Simulation summary

ScInGaN3 (Cm, monoclinic), Sc_Ga^{×} (site 1 of 2), 36-atom supercell, referenced to the pure elements; DFT (r2SCAN); E_f: -2.82 eV
YIr3 (C2/m, monoclinic), H_i^{×}, 36-atom cell, Y-rich growth conditions; BEEF-vdW (remark: doubtful: it includes the strain energy of another functional's geometry); E_f: 0.69 eV
Mg2Pb5S5Se2 (Cm, monoclinic), Se_S^{×} (site 4 of 5), 42-atom supercell, referenced to the pure elements; AM05 (remark: doubtful: it includes the strain energy of another functional's geometry); E_f: -0.01 eV
InAlAsSb (P-4m2, tetragonal), V_As^{×}, 32-atom supercell, referenced to the pure elements; PET-OMat-S (machine-learned potential); E_f: 2.60 eV
Zr5Sn3S (P63/mcm, hexagonal), V_Zr^{×} (8-fold site), 36-atom supercell, referenced to the pure elements; DFT (r2SCAN); E_f: 2.70 eV
Ga2Al2N3P (R3m, rhombohedral), V_N^{×} (site 3 of 3), 32-atom supercell, referenced to the pure elements; DFT-PBEsol; E_f: 3.53 eV
Au2AgTe4 (C2/c, monoclinic), V_Ag^{×}, 28-atom supercell, referenced to the pure elements; hybrid DFT (HSE06) (remark: doubtful: it includes the strain energy of another functional's geometry); E_f: 1.04 eV
Mg2RuGa3 (R-3m, rhombohedral), V_Mg^{×}, 24-atom supercell, referenced to the pure elements; SevenNet-0 (machine-learned potential); E_f: 0.83 eV
Cd3Zn3S2Se4 (P3m1, trigonal), Cd_Zn^{×} (next to 3 S and 1 Se), 48-atom supercell, referenced to the pure elements; vdW-DF-cx (remark: doubtful: it includes the strain energy of another functional's geometry); E_f: 0.03 eV
ZnMn3O7 (R-3, rhombohedral), Mn_i^{×}, 44-atom supercell, referenced to the pure elements; DFT-PBEsol (remark: not the ground state); E_f: -1.12 eV
Al7P2As5 (I-4m2, tetragonal), Al_As^{×} (site 2 of 3), 70-atom supercell, referenced to the pure elements; hybrid DFT (HSE06); E_f: 4.26 eV
KCuS (P63/mmc, hexagonal), V_K^{×}, 24-atom supercell, referenced to the pure elements; r2SCAN+D4; E_f: 1.80 eV
HfZr2CrN4 (I-4m2, tetragonal), Zr_Hf^{×}, 32-atom supercell, referenced to the pure elements; hybrid DFT (HSE06) (remark: doubtful: it includes the strain energy of another functional's geometry); E_f: -0.07 eV
AlSCl, V_Al^{×} in a sheet, 36-atom supercell, referenced to the pure elements; DFT-PBEsol; E_f: 6.31 eV
CuIrS2 (P21/m), neutral Ir-on-S antisite (site 2 of 2), 32-atom cell, from the pure elements; PET-OMat-S (machine-learned potential); E_f: 3.62 eV
RbPbSbCl6 (P312, trigonal), O_i^{×}, 27-atom supercell, referenced to the pure elements; PBEsol+D3(BJ) (remark: doubtful: it includes the strain energy of another functional's geometry); E_f: 0.66 eV
SrRu2SiP (I4mm, tetragonal), O_i^{×}, 25-atom supercell, referenced to the pure elements; DFT-PBEsol; E_f: -3.33 eV
NbRh2Zn (I4/mmm, tetragonal), Rh_Nb^{×}, 32-atom supercell, referenced to the pure elements; r2SCAN+SOC (remark: doubtful: it includes the strain energy of another functional's geometry); E_f: 1.48 eV
TiTaNbRu3 (P4mm), neutral Ta-on-Ru antisite (next to 4 Nb, 5 Ru and 4 Ta), 24-atom cell, from the pure elements; TM (remark: doubtful: it includes the strain energy of another functional's geometry); E_f: 0.37 eV
SnSi11 (P31m), neutral Cu interstitial, 36-atom cell, Sn-rich; DFT (r2SCAN) (remark: doubtful); E_f: 1.55 eV
RuPt2CuAl2 (P-4m2), neutral Al interstitial, 24-atom cell, from the pure elements; r2SCAN+SOC (remark: doubtful: it includes the strain energy of another functional's geometry); E_f: -2.99 eV
CuGe2P3 (Imm2, orthorhombic), P_i^{×}, 30-atom supercell, referenced to the pure elements; MACE-MPA-0 (machine-learned potential); E_f: 2.42 eV
La2Ni3P4 (P-4m2), neutral Ni vacancy (site 2 of 3), 36-atom cell, from the pure elements; hybrid DFT (HSE06) (remark: doubtful: it includes the strain energy of another functional's geometry); E_f: 1.24 eV
CaCuPtO4 (Imma, orthorhombic), V_Pt^{×}, 28-atom supercell, referenced to the pure elements; DFT (r2SCAN) (remark: doubtful); E_f: 4.22 eV